DFT results

Compound & Functional & Remark & Result \\
\hline
amorphous Si89Sr11 oxide & r²SCAN+rVV10 & a learned potential made the glass & density ρ 2.490 g cm⁻³; elastic modulus (E) 64.9 GPa; average cation coordination number 4.22; average bond length 1.771 Å; energy of formation -3.01 eV/atom \\
amorphous Ge$_{50}$Se$_{20}$Te$_{19}$Sb$_{11}$ & r²SCAN with HSE06's shift & a learned potential made the glass & real part of the refractive index at 1550 nm 4.449 \\
amorphous SiO$_{2}$-Al$_{2}$O$_{3}$-ZrO$_{2}$ (molar ratio 59.2:18.3:22.5) & r²SCAN with HSE06's shift & a learned potential made the glass & computed optical band gap E$_{g}$ from the Tauc plot 5.80 eV; real part of the refractive index at 633 nm 1.676 \\
amorphous As$_{32}$Te$_{28}$Ge$_{25}$Se$_{15}$ & r²SCAN with HSE06's shift & a learned potential made the glass & real part of the refractive index at 1550 nm 3.953 \\
amorphous Mg52Si38Ta10 oxynitride with 10% N & a learned potential & - & density ρ 3.531 g cm⁻³; number density 81.14 atoms/nm³; average cation coordination number 4.617 \\
amorphous Ta$_{2}$O$_{5}$-SiO$_{2}$ (molar ratio 57.5:42.5) & r²SCAN with HSE06's shift & a learned potential made the glass & computed optical band gap E$_{g}$ from the Tauc plot 4.92 eV; real part of the refractive index at 633 nm 1.904 \\
amorphous TiO$_{2}$-Ta$_{2}$O$_{5}$-HfO$_{2}$-SiO$_{2}$ (molar ratio 48.8:16.3:23.3:11.6) & r²SCAN & a learned potential made the glass & ε(0) 18.3 \\
amorphous Si$_{0.53}$Mg$_{0.47}$O$_{0.57}$N$_{0.64}$ & r²SCAN with HSE06's shift & a learned potential made the glass & computed optical band gap E$_{g}$ from the Tauc plot 4.57 eV; real part of the refractive index at 633 nm 1.837 \\
amorphous In$_{0.91}$W$_{0.09}$O$_{1.635}$ & r²SCAN & a learned potential made the glass & ε(0) 17.5 \\
amorphous Se$_{30}$Te$_{28}$As$_{21}$Ge$_{21}$ & r²SCAN & a learned potential made the glass & ε(0) 13.0 \\
amorphous Al71Ti13Zr10Si6 oxide & r²SCAN with HSE06's shift & a learned potential made the glass & computed optical band gap E$_{g}$ from the Tauc plot 4.43 eV; real part of the refractive index at 633 nm 1.814 \\
amorphous Si35Se65 & r²SCAN with HSE06's shift & a learned potential made the glass; this method failed a lab check: Tauc gap, between like materials & computed optical band gap E$_{g}$ from the Tauc plot 2.62 eV \\
amorphous Al$_{2}$O$_{3}$-HfO$_{2}$-Ta$_{2}$O$_{5}$ (molar ratio 38.3:58.2:3.5) & r²SCAN & a learned potential made the glass & ε(0) 13.7 \\
amorphous SiO$_{2}$-Al$_{2}$O$_{3}$ (molar ratio 67.5:32.5) & r²SCAN & a learned potential made the glass & ε(0) 5.74 \\
amorphous As$_{39}$S$_{33}$Sb$_{28}$ & r²SCAN & a learned potential made the glass & ε(0) 18.2 \\
amorphous Zn53Ga39Sn8 oxide & r²SCAN with HSE06's shift & a learned potential made the glass & real part of the refractive index at 633 nm 1.976 \\
amorphous Ga$_{0.62}$In$_{0.38}$O$_{1.5}$ & r²SCAN+rVV10 & a learned potential made the glass & density ρ 5.925 g cm⁻³; elastic modulus (E) 112 GPa; average cation coordination number 5.02; average bond length 2.008 Å; energy of formation -1.92 eV/atom \\
amorphous Ge$_{47}$S$_{32}$Se$_{21}$ & r²SCAN with HSE06's shift & a learned potential made the glass; this method failed a lab check: Tauc gap, between like materials & computed optical band gap E$_{g}$ from the Tauc plot 1.21 eV \\
amorphous Ge30Sb24As15Se31 & r²SCAN with HSE06's shift & a learned potential made the glass; this method failed a lab check: Tauc gap, between like materials & computed optical band gap E$_{g}$ from the Tauc plot 0.545 eV \\
amorphous Se$_{59}$Sb$_{41}$ & r²SCAN with HSE06's shift & a learned potential made the glass & real part of the refractive index at 1550 nm 3.351 \\
amorphous Ga$_{0.34}$In$_{0.33}$Zn$_{0.33}$O$_{1.335}$ & r²SCAN with HSE06's shift & a learned potential made the glass & real part of the refractive index at 633 nm 2.030 \\
amorphous Si49H32N19 at 1.949 g/cm³ & r²SCAN+rVV10 & a learned potential made the glass & elastic modulus (E) 64.8 GPa; average bond length 2.069 Å; energy of formation -0.225 eV/atom; p -0.47 GPa \\
amorphous Hf$_{0.67}$Y$_{0.33}$O$_{1.29}$N$_{0.36}$ & r²SCAN+rVV10 & a learned potential made the glass & density ρ 8.147 g cm⁻³; elastic modulus (E) 134 GPa; average cation coordination number 6.04; average bond length 2.183 Å; energy of formation -3.29 eV/atom \\
amorphous Si$_{61}$H$_{34}$O$_{5}$ (ρ = 1.906 g/cm³) & r²SCAN+rVV10 & a learned potential made the glass & elastic modulus (E) 56.5 GPa; average atomic coordination 3.84; average bond length 2.283 Å; energy of formation -0.0391 eV/atom; p 1.3 GPa \\